Computed values

Hf₀.₅Zr₀.₅O₂ (orthorhombic, (100) orientation) on SiO₂ (amorphous), interstitial H (charge +1; 2.2 Å into the orthorhombic Hf0.5Zr0.5O2 from the interface; nearest its centre are H at 0.0 Å, O at 1.0 Å and O at 1.8 Å) in a stack | PBEsol on HSE06 geometries (remark: atoms' shifts narrowly missed their lab check; one small model of the interface; the alloy is an ordered stand-in) | initial-state O 1s binding-energy shift caused by the defect (one atom 3.4 Å from the defect's centre, the 2nd highest in value of 3 sorts there) 0.24 eV | initial-state O 1s binding-energy shift caused by the defect (one atom 3.4 Å from the defect's centre, the highest in value of 3 sorts there) 0.33 eV | initial-state O 1s binding-energy shift caused by the defect (one atom 3.5 Å from the defect's centre) 0.11 eV
layer of (001)-oriented m-HfO₂ with an amorphous SiO₂ underlayer, O vacancy with added 2 H (charge -2; 1.2 Å into the monoclinic HfO2 from the interface; nearest its centre are H at 0.9 Å, H at 1.2 Å and Hf at 1.7 Å) in a stack | PBEsol on HSE06 geometries (remark: atoms' shifts narrowly missed their lab check; one small model of the interface) | initial-state O 1s binding-energy shift caused by the defect (one atom 3.9 Å from the defect's centre, the higher in value of 2 sorts there) -0.45 eV
amorphous Al2O3 on amorphous InGaZnO4, interstitial H (charge +1; 4.7 Å into the amorphous InGaZnO4 from the interface; nearest its centre are H at 0.0 Å, O at 1.0 Å and O at 1.7 Å) in a stack | PBEsol on HSE06 geometries (remark: atoms' shifts narrowly missed their lab check; one small model of the interface; includes a wider rearrangement of the stack) | initial-state O 1s binding-energy shift caused by the defect (one atom 3.5 Å from the defect's centre) 0.39 eV | initial-state Zn 2p binding-energy shift caused by the defect (one atom 3.5 Å from the defect's centre) 0.23 eV | initial-state O 1s binding-energy shift caused by the defect (one atom 3.6 Å from the defect's centre) 0.28 eV | initial-state O 1s binding-energy shift caused by the defect (one atom 3.8 Å from the defect's centre) 0.27 eV
TiN(001)/HfO₂(010)/TiN(001) heterostructure with HfO₂ in the monoclinic phase, O vacancy (2.0 Å into the monoclinic HfO2(010) from the electrode's outer plane; nearest its centre are Hf at 1.7 Å, Hf at 1.8 Å and O at 2.0 Å) in a stack | PBEsol on r2SCAN geometries (remark: atoms' shifts narrowly missed their lab check; one small model of the interface; the stack has a lower, rebuilt form) | initial-state O 1s binding-energy shift caused by the defect (one atom 2.7 Å from the defect's centre) 0.13 eV | initial-state N 1s binding-energy shift caused by the defect (one atom 2.8 Å from the defect's centre, the lower in value of 2 sorts there) -0.02 eV | initial-state N 1s binding-energy shift caused by the defect (one atom 2.8 Å from the defect's centre, the higher in value of 2 sorts there) 0.13 eV | initial-state Hf 4f binding-energy shift caused by the defect (one atom 2.8 Å from the defect's centre) -0.31 eV | initial-state N 1s binding-energy shift caused by the defect (one atom 2.9 Å from the defect's centre) 0.05 eV | initial-state N 1s binding-energy shift caused by the defect (one atom 3.0 Å from the defect's centre) 0.07 eV
atomistic model 4 of SiO₂ on the basal planes of 4H-SiC, C dangling bond (backed by three Si) (charge 0; spin moment 1 μB; 0.9 Å into the 4H-SiC from the interface at the C face (000-1) of 4H-SiC; nearest its centre are C at 0.0 Å, Si at 1.9 Å and Si at 1.9 Å) in a stack | PBEsol on HSE06 geometries (remark: atoms' shifts narrowly missed their lab check; one small model of the interface) | initial-state O 1s binding-energy shift caused by the defect (one atom 3.5 Å from the defect's centre) -0.03 eV | initial-state Si 2p binding-energy shift caused by the defect (mean over 2 atoms 3.6 Å from the defect's centre) 0.01 eV
HfO2 on Si(001), interstitial H (charge +1; 2.2 Å into the amorphous HfO2 from the interface; nearest its centre are H at 0.0 Å, O at 1.0 Å and O at 2.1 Å) in a stack | PBEsol on HSE06 geometries (remark: atoms' shifts narrowly missed their lab check; one small model of the interface) | initial-state O 1s binding-energy shift caused by the defect (one atom 1.0 Å from the defect's centre) 1.59 eV | initial-state O 1s binding-energy shift caused by the defect (one atom 2.1 Å from the defect's centre) 0.43 eV | initial-state O 1s binding-energy shift caused by the defect (one atom 2.5 Å from the defect's centre) 0.31 eV | initial-state Hf 4f binding-energy shift caused by the defect (one atom 2.7 Å from the defect's centre) 0.24 eV | initial-state Hf 4f binding-energy shift caused by the defect (one atom 2.8 Å from the defect's centre) 0.50 eV | initial-state O 1s binding-energy shift caused by the defect (one atom 2.8 Å from the defect's centre) 0.26 eV
amorphous InGaZnO₄ capped with amorphous HfO₂, interstitial H (charge +1; 5.8 Å into the amorphous InGaZnO4 from the interface; nearest its centre are H at 0.0 Å, O at 1.0 Å and O at 1.8 Å) in a stack | PBEsol on HSE06 geometries (remark: atoms' shifts narrowly missed their lab check; one small model of the interface; includes a wider rearrangement of the stack) | initial-state O 1s binding-energy shift caused by the defect (one atom 3.4 Å from the defect's centre) 0.23 eV | initial-state O 1s binding-energy shift caused by the defect (one atom 3.6 Å from the defect's centre) 0.06 eV | initial-state Ga 2p binding-energy shift caused by the defect (one atom 3.7 Å from the defect's centre) 0.18 eV | initial-state O 1s binding-energy shift caused by the defect (one atom 3.8 Å from the defect's centre) 0.14 eV
Si₄O₅N₂ on (001)-oriented Si, Si dangling bond (backed by two N and one O) with added F (charge 0; 4.1 Å into the amorphous Si4O5N2 from the interface; nearest its centre are F at 0.8 Å, Si at 0.8 Å and O at 1.9 Å) in a stack | PBEsol on HSE06 geometries (remark: atoms' shifts narrowly missed their lab check; one small model of the interface) | initial-state O 1s binding-energy shift caused by the defect (one atom 3.8 Å from the defect's centre) 0.01 eV | initial-state Si 2p binding-energy shift caused by the defect (one atom 3.8 Å from the defect's centre, the lower in value of 2 sorts there) 0.01 eV | initial-state Si 2p binding-energy shift caused by the defect (one atom 3.8 Å from the defect's centre, the higher in value of 2 sorts there) 0.08 eV | initial-state N 1s binding-energy shift caused by the defect (one atom 3.9 Å from the defect's centre) -0.01 eV | initial-state Si 2p binding-energy shift caused by the defect (one atom 4.3 Å from the defect's centre) -0.03 eV
SiO₂ on (110)-oriented Si, O vacancy (charge 0; 2.5 Å into the amorphous SiO2 from the interface; nearest its centre are Si at 1.3 Å, Si at 1.5 Å and O at 2.1 Å) in a stack | PBEsol on HSE06 geometries (remark: atoms' shifts narrowly missed their lab check; one small model of the interface) | initial-state O 1s binding-energy shift caused by the defect (one atom 2.7 Å from the defect's centre) -0.08 eV | initial-state O 1s binding-energy shift caused by the defect (one atom 3.1 Å from the defect's centre) 0.12 eV | initial-state O 1s binding-energy shift caused by the defect (one atom 3.2 Å from the defect's centre) 0.09 eV | initial-state Si 2p binding-energy shift caused by the defect (one atom 3.2 Å from the defect's centre) -0.04 eV | initial-state Si 2p binding-energy shift caused by the defect (one atom 3.3 Å from the defect's centre) 0.00 eV | initial-state O 1s binding-energy shift caused by the defect (one atom 3.5 Å from the defect's centre) -0.05 eV
amorphous HfO2 on monolayer MoS2, O vacancy (charge +2; 6.1 Å into the amorphous HfO2 from the interface; nearest its centre are O at 2.3 Å, O at 2.3 Å and O at 2.4 Å) in a stack | PBEsol on HSE06+D3(BJ) geometries (remark: atoms' shifts narrowly missed their lab check; one small model of the interface; includes a wider rearrangement of the stack) | initial-state O 1s binding-energy shift caused by the defect (one atom 3.5 Å from the defect's centre, the higher in value of 2 sorts there) 0.80 eV | initial-state O 1s binding-energy shift caused by the defect (mean over 2 atoms 3.6 Å from the defect's centre) 0.35 eV | initial-state Hf 4f binding-energy shift caused by the defect (one atom 3.6 Å from the defect's centre) 0.07 eV | initial-state O 1s binding-energy shift caused by the defect (one atom 3.8 Å from the defect's centre) 0.17 eV
Si(001)/SiO₂/HfO₂ stack, Si dangling bond (backed by two Si and one O) (charge -1; 0.1 Å into the Si from the Si/SiO2 interface at the channel's lower face; nearest its centre are Si at 0.0 Å, O at 1.7 Å and Si at 2.4 Å) in a stack | PBEsol on HSE06 geometries (remark: atoms' shifts narrowly missed their lab check; one small model of the interface) | initial-state O 1s binding-energy shift caused by the defect (one atom 4.0 Å from the defect's centre) -0.18 eV | initial-state Si 2p binding-energy shift caused by the defect (mean over 3 atoms 4.0 Å from the defect's centre) -0.31 eV | initial-state Si 2p binding-energy shift caused by the defect (one atom 4.1 Å from the defect's centre) -0.28 eV | initial-state O 1s binding-energy shift caused by the defect (one atom 4.2 Å from the defect's centre, the lower in value of 2 sorts there) -0.23 eV | initial-state O 1s binding-energy shift caused by the defect (one atom 4.2 Å from the defect's centre, the higher in value of 2 sorts there) -0.17 eV | initial-state O 1s binding-energy shift caused by the defect (one atom 4.3 Å from the defect's centre) -0.16 eV
SiO₂/GaN structure with polar interfaces, N dangling bond (backed by three Ga) (charge 0; spin moment 1 μB; 1.0 Å into the GaN from the interface at the N face (000-1) of GaN; nearest its centre are N at 0.0 Å, Ga at 1.9 Å and Ga at 1.9 Å) in a stack | PBEsol on HSE06 geometries (remark: atoms' shifts narrowly missed their lab check; one small model of the interface) | initial-state O 1s binding-energy shift caused by the defect (one atom 3.4 Å from the defect's centre) -0.08 eV
amorphous HfO2 on amorphous In3GaZn2O8, N on O's site with added H (charge +2; 1.6 Å into the amorphous In3GaZn2O8 from the interface; nearest its centre are H at 0.5 Å, N at 0.5 Å and O at 1.7 Å) in a stack | PBEsol on HSE06 geometries (remark: atoms' shifts narrowly missed their lab check; one small model of the interface; includes a wider rearrangement of the stack; a lower structure may be missing) | initial-state O 1s binding-energy shift caused by the defect (one atom 3.4 Å from the defect's centre) 0.27 eV | initial-state Hf 4f binding-energy shift caused by the defect (one atom 3.5 Å from the defect's centre) 0.08 eV | initial-state O 1s binding-energy shift caused by the defect (one atom 3.5 Å from the defect's centre) 0.12 eV | initial-state O 1s binding-energy shift caused by the defect (one atom 3.7 Å from the defect's centre, the lower in value of 2 sorts there) 0.00 eV | initial-state O 1s binding-energy shift caused by the defect (one atom 3.7 Å from the defect's centre, the higher in value of 2 sorts there) 0.57 eV
film of SiO₂ on (110) Si₀.₇₅Ge₀.₂₅ fully strained to Si, O vacancy (charge 0; 4.7 Å into the amorphous SiO2 from the interface; nearest its centre are Si at 1.2 Å, Si at 1.4 Å and O at 2.1 Å) in a stack | PBEsol on HSE06 geometries (remark: atoms' shifts narrowly missed their lab check; one small model of the interface) | initial-state O 1s binding-energy shift caused by the defect (one atom 2.5 Å from the defect's centre) -0.02 eV | initial-state O 1s binding-energy shift caused by the defect (one atom 2.6 Å from the defect's centre) -0.05 eV | initial-state O 1s binding-energy shift caused by the defect (one atom 3.0 Å from the defect's centre) 0.06 eV | initial-state Si 2p binding-energy shift caused by the defect (one atom 3.0 Å from the defect's centre) -0.02 eV | initial-state O 1s binding-energy shift caused by the defect (one atom 3.1 Å from the defect's centre) 0.00 eV | initial-state Si 2p binding-energy shift caused by the defect (one atom 3.3 Å from the defect's centre) -0.02 eV
O-enriched TiN(001)/monoclinic ZrO₂(010)/TiN(001) heterostructure (O excess of 5.5 nm⁻²), C on O's site (0.8 Å outside the electrode's outer plane; nearest its centre are C at 0.0 Å, N at 1.3 Å and Ti at 1.9 Å) in a stack | PBEsol on r2SCAN geometries (remark: atoms' shifts narrowly missed their lab check; one small model of the interface; includes a wider rearrangement of the stack; atoms move off their sites) | initial-state O 1s binding-energy shift caused by the defect (one atom 2.7 Å from the defect's centre) -0.01 eV | initial-state O 1s binding-energy shift caused by the defect (one atom 2.8 Å from the defect's centre, the lower in value of 2 sorts there) -0.38 eV | initial-state O 1s binding-energy shift caused by the defect (one atom 2.8 Å from the defect's centre, the higher in value of 2 sorts there) 0.18 eV | initial-state N 1s binding-energy shift caused by the defect (one atom 2.8 Å from the defect's centre) -0.19 eV | initial-state N 1s binding-energy shift caused by the defect (one atom 2.9 Å from the defect's centre) -0.33 eV | initial-state Ti 2p binding-energy shift caused by the defect (one atom 3.1 Å from the defect's centre) -0.08 eV
amorphous InGaZn₄O₇ capped with amorphous Al₂O₃, O vacancy with added 2 H (charge +2; 1.2 Å into the amorphous Al2O3 from the interface; nearest its centre are H at 1.5 Å, Al at 1.9 Å and O at 2.0 Å) in a stack | PBEsol on HSE06 geometries (remark: atoms' shifts narrowly missed their lab check; one small model of the interface; includes a wider rearrangement of the stack) | initial-state O 1s binding-energy shift caused by the defect (one atom 4.9 Å from the defect's centre) 0.38 eV
a-SiO₂ on monolayer MoS₂, O dangling bond (backed by one Si) (charge +1; 0.3 Å into the amorphous SiO2 from the interface; nearest its centre are O at 0.0 Å, S at 1.6 Å and Si at 1.7 Å) in a stack | PBEsol on HSE06+D3(BJ) geometries (remark: atoms' shifts narrowly missed their lab check; one small model of the interface; atoms move off their sites) | initial-state O 1s binding-energy shift caused by the defect (one atom 0.0 Å from the defect's centre) 2.65 eV | initial-state S 2p binding-energy shift caused by the defect (one atom 1.6 Å from the defect's centre) 2.88 eV | initial-state Si 2p binding-energy shift caused by the defect (one atom 1.7 Å from the defect's centre) 1.49 eV | initial-state O 1s binding-energy shift caused by the defect (mean over 2 atoms 2.6 Å from the defect's centre) 0.87 eV | initial-state O 1s binding-energy shift caused by the defect (one atom 2.7 Å from the defect's centre) 1.02 eV | initial-state S 2p binding-energy shift caused by the defect (mean over 2 atoms 3.4 Å from the defect's centre) 0.49 eV
SiO₂/Si₃N₄ interface model 2, Si dangling bond (backed by three N) (charge +1; 2.5 Å into the amorphous Si3N4 from the interface; nearest its centre are Si at 0.0 Å, N at 1.7 Å and N at 1.7 Å) in a stack | PBEsol on HSE06 geometries (remark: atoms' shifts narrowly missed their lab check; one small model of the interface) | initial-state O 1s binding-energy shift caused by the defect (one atom 3.7 Å from the defect's centre) 0.55 eV
amorphous Al₂O₃ capped with amorphous ZrO₂, O vacancy (charge +2; 0.6 Å into the amorphous ZrO2 from the interface; nearest its centre are O at 1.7 Å, Al at 2.1 Å and Zr at 2.1 Å) in a stack | PBEsol on HSE06 geometries (remark: atoms' shifts narrowly missed their lab check; one small model of the interface; includes a wider rearrangement of the stack) | initial-state O 1s binding-energy shift caused by the defect (one atom 3.7 Å from the defect's centre) 0.57 eV | initial-state O 1s binding-energy shift caused by the defect (one atom 3.8 Å from the defect's centre) 0.50 eV | initial-state O 1s binding-energy shift caused by the defect (one atom 3.9 Å from the defect's centre) 0.63 eV | initial-state Zr 3d binding-energy shift caused by the defect (one atom 4.0 Å from the defect's centre) 0.43 eV
SiO2 on relaxed Si0.5Ge0.5(001), Ge dangling bond (backed by two Si and one Ge) (charge -1; 0.3 Å into the Si0.5Ge0.5 from the interface; nearest its centre are Ge at 0.0 Å, Si at 2.4 Å and Si at 2.5 Å) in a stack | PBEsol on HSE06 geometries (remark: atoms' shifts narrowly missed their lab check; one small model of the interface; the alloy is an ordered stand-in) | initial-state O 1s binding-energy shift caused by the defect (one atom 3.4 Å from the defect's centre) -0.61 eV | initial-state O 1s binding-energy shift caused by the defect (one atom 3.5 Å from the defect's centre) -0.60 eV | initial-state Ge 2p binding-energy shift caused by the defect (one atom 3.7 Å from the defect's centre) -0.34 eV | initial-state O 1s binding-energy shift caused by the defect (one atom 3.7 Å from the defect's centre) -0.29 eV | initial-state O 1s binding-energy shift caused by the defect (one atom 3.8 Å from the defect's centre) -0.30 eV | initial-state Si 2p binding-energy shift caused by the defect (one atom 3.8 Å from the defect's centre) -0.33 eV
amorphous Al₂O₃ sandwiched between TiN(001) electrodes with 5.2 additional O atoms/nm², N vacancy (in the electrode's outer plane; nearest its centre are O at 0.1 Å, Ti at 2.1 Å and Ti at 2.2 Å) in a stack | PBEsol on r2SCAN geometries (remark: atoms' shifts narrowly missed their lab check; one small model of the interface; the stack has a lower, rebuilt form; includes a wider rearrangement of the stack; atoms move off their sites) | initial-state O 1s binding-energy shift caused by the defect (one atom 0.1 Å from the defect's centre) 1.16 eV | initial-state Ti 2p binding-energy shift caused by the defect (one atom 2.1 Å from the defect's centre) 0.09 eV | initial-state Ti 2p binding-energy shift caused by the defect (one atom 2.2 Å from the defect's centre, the 4th highest in value of 4 sorts there) 0.01 eV | initial-state Ti 2p binding-energy shift caused by the defect (one atom 2.2 Å from the defect's centre, the 3rd highest in value of 4 sorts there) 0.09 eV | initial-state Ti 2p binding-energy shift caused by the defect (one atom 2.2 Å from the defect's centre, the 2nd highest in value of 4 sorts there) 0.17 eV | initial-state Ti 2p binding-energy shift caused by the defect (one atom 2.2 Å from the defect's centre, the highest in value of 4 sorts there) 0.41 eV
orthorhombic Hf₀.₅Zr₀.₅O₂ sandwiched between two TiN(111) electrodes with 5.6 extra O/nm², O vacancy (3.8 Å into the orthorhombic Hf0.5Zr0.5O2 from the electrode's outer plane that the polarization points away from; nearest its centre are Zr at 1.9 Å, Hf at 2.0 Å and Zr at 2.1 Å) in a stack | PBEsol on r2SCAN geometries (remark: atoms' shifts narrowly missed their lab check; one small model of the interface; the oxide has a head-to-head domain wall) | initial-state O 1s binding-energy shift caused by the defect (mean over 2 atoms 2.7 Å from the defect's centre) 0.08 eV | initial-state O 1s binding-energy shift caused by the defect (mean over 2 atoms 2.9 Å from the defect's centre) 0.03 eV | initial-state Hf 4f binding-energy shift caused by the defect (one atom 3.0 Å from the defect's centre) -0.12 eV | initial-state O 1s binding-energy shift caused by the defect (one atom 3.3 Å from the defect's centre) 0.03 eV | initial-state O 1s binding-energy shift caused by the defect (one atom 3.5 Å from the defect's centre) 0.01 eV | initial-state O 1s binding-energy shift caused by the defect (one atom 3.6 Å from the defect's centre) -0.09 eV
Ti₃AlC(001)/a-HfO₂/Ti₃AlC(001) stack, Al on Ti's site (in the electrode's outer plane; nearest its centre are Al at 0.0 Å, O at 1.9 Å and C at 2.1 Å) in a stack | PBEsol on r2SCAN geometries (remark: atoms' shifts narrowly missed their lab check; one small model of the interface; the stack's own moments are left out) | initial-state O 1s binding-energy shift caused by the defect (one atom 3.8 Å from the defect's centre) 0.02 eV
bilayer model 2 of a-SiO₂ on top of a-InGaZnO₄, interstitial H (charge +1; 0.1 Å into the amorphous InGaZnO4 from the interface; nearest its centre are H at 0.0 Å, O at 1.0 Å and O at 2.1 Å) in a stack | PBEsol on HSE06 geometries (remark: atoms' shifts narrowly missed their lab check; one small model of the interface) | initial-state O 1s binding-energy shift caused by the defect (one atom 2.7 Å from the defect's centre) 0.50 eV | initial-state In 3d binding-energy shift caused by the defect (one atom 2.8 Å from the defect's centre) 0.73 eV | initial-state O 1s binding-energy shift caused by the defect (one atom 2.8 Å from the defect's centre) 0.41 eV | initial-state O 1s binding-energy shift caused by the defect (one atom 2.9 Å from the defect's centre) 0.49 eV | initial-state O 1s binding-energy shift caused by the defect (one atom 3.1 Å from the defect's centre) 0.61 eV | initial-state O 1s binding-energy shift caused by the defect (one atom 3.3 Å from the defect's centre) 0.48 eV
Mo(110)/amorphous Al₂O₃/Mo(110) with an excess of 6.2 O atoms nm⁻², Mg on Al's site (2.5 Å into the amorphous Al2O3 from the electrode's outer plane; nearest its centre are Mg at 0.0 Å, O at 1.9 Å and O at 2.0 Å) in a stack | PBEsol on r2SCAN geometries (remark: atoms' shifts narrowly missed their lab check; one small model of the interface; the stack has a lower, rebuilt form) | initial-state O 1s binding-energy shift caused by the defect (one atom 3.4 Å from the defect's centre) -0.04 eV | initial-state Al 2p binding-energy shift caused by the defect (one atom 3.6 Å from the defect's centre) -0.48 eV | initial-state Mo 3d binding-energy shift caused by the defect (one atom 3.7 Å from the defect's centre) -0.01 eV
amorphous HfO2 on amorphous Al2O3, O vacancy (charge 0; 0.3 Å into the amorphous Al2O3 from the interface; nearest its centre are Al at 1.6 Å, Hf at 1.8 Å and Hf at 2.1 Å) in a stack | PBEsol on HSE06 geometries (remark: atoms' shifts narrowly missed their lab check; one small model of the interface) | initial-state O 1s binding-energy shift caused by the defect (mean over 2 atoms 2.7 Å from the defect's centre) 0.04 eV | initial-state O 1s binding-energy shift caused by the defect (one atom 2.9 Å from the defect's centre, the lower in value of 2 sorts there) -0.10 eV | initial-state O 1s binding-energy shift caused by the defect (one atom 2.9 Å from the defect's centre, the higher in value of 2 sorts there) 0.11 eV | initial-state O 1s binding-energy shift caused by the defect (mean over 2 atoms 3.2 Å from the defect's centre) -0.08 eV | initial-state Al 2p binding-energy shift caused by the defect (one atom 3.4 Å from the defect's centre) 0.13 eV | initial-state O 1s binding-energy shift caused by the defect (one atom 3.4 Å from the defect's centre) -0.12 eV
Si(001)/SiO₂/Al₂O₃ stack, Si dangling bond (backed by two Si and one O) (charge 0; spin moment 1 μB; 0.5 Å into the Si from the Si/SiO2 interface at the channel's lower face; nearest its centre are Si at 0.0 Å, O at 1.7 Å and Si at 2.3 Å) in a stack | PBEsol on HSE06 geometries (remark: atoms' shifts narrowly missed their lab check; one small model of the interface) | initial-state O 1s binding-energy shift caused by the defect (one atom 3.5 Å from the defect's centre) 0.00 eV | initial-state Si 2p binding-energy shift caused by the defect (one atom 3.6 Å from the defect's centre, the lower in value of 2 sorts there) -0.01 eV | initial-state Si 2p binding-energy shift caused by the defect (one atom 3.6 Å from the defect's centre, the higher in value of 2 sorts there) 0.05 eV | initial-state Si 2p binding-energy shift caused by the defect (mean over 3 atoms 3.8 Å from the defect's centre) 0.00 eV | initial-state Si 2p binding-energy shift caused by the defect (one atom 3.9 Å from the defect's centre) 0.00 eV | initial-state Si 2p binding-energy shift caused by the defect (one atom 4.0 Å from the defect's centre) 0.00 eV
amorphous SiO2 between Ru(0001) electrodes with 1.1 more O per nm², F on O's site (2.4 Å into the amorphous SiO2 from the electrode's outer plane; nearest its centre are F at 0.0 Å, Si at 1.6 Å and Ru at 2.4 Å) in a stack | PBEsol on r2SCAN geometries (remark: atoms' shifts narrowly missed their lab check; one small model of the interface) | initial-state O 1s binding-energy shift caused by the defect (one atom 4.3 Å from the defect's centre) 0.21 eV
amorphous InGa₃Zn₂O₈ capped with amorphous HfO₂, C on O's site with added H (charge +3; 0.7 Å into the amorphous InGa3Zn2O8 from the interface; nearest its centre are C at 0.5 Å, H at 0.5 Å and O at 1.6 Å) in a stack | PBEsol on HSE06 geometries (remark: atoms' shifts narrowly missed their lab check; one small model of the interface; includes a wider rearrangement of the stack; atoms move off their sites; a lower structure may be missing) | initial-state O 1s binding-energy shift caused by the defect (one atom 3.0 Å from the defect's centre) 0.58 eV | initial-state O 1s binding-energy shift caused by the defect (one atom 3.1 Å from the defect's centre, the lower in value of 2 sorts there) 0.25 eV | initial-state O 1s binding-energy shift caused by the defect (one atom 3.1 Å from the defect's centre, the higher in value of 2 sorts there) 0.52 eV | initial-state Ga 2p binding-energy shift caused by the defect (one atom 3.1 Å from the defect's centre) 0.71 eV | initial-state O 1s binding-energy shift caused by the defect (mean over 2 atoms 3.5 Å from the defect's centre) 0.53 eV | initial-state Zn 2p binding-energy shift caused by the defect (one atom 3.5 Å from the defect's centre) 0.41 eV
Al₂O₃ on (110) In₀.₅Ga₀.₅As, Ga dangling bond (backed by three As) (charge +1; 1.3 Å into the In0.5Ga0.5As from the interface; nearest its centre are Ga at 0.0 Å, As at 2.4 Å and As at 2.5 Å) in a stack | PBEsol on HSE06 geometries (remark: atoms' shifts narrowly missed their lab check; one small model of the interface; the alloy is an ordered stand-in) | initial-state O 1s binding-energy shift caused by the defect (one atom 4.6 Å from the defect's centre) 0.19 eV